DFT results

At the r²SCANh level, rock-salt CsF (space group Fm-3m) shows an electronic dielectric constant of 2.24. Experiment gives it an electronic permittivity of 2.16.

According to optB88-vdW, O'3-NaNiO2 (space group C2/m) has a net magnetization of 0.2 μB per atom.